Simulation summary

Task: estimate the r²SCAN+U result for AgMo3O6(PO4)2 (P2_1/m, no. 11).
Answer: shear modulus 24 GPa and Young's modulus 65 GPa

Q: What does DFT-r2SCAN give for WMo6Re2C9 (P-6m2, no. 187)?
A: The shear modulus is 281.1 GPa and the Young's modulus is 678 GPa.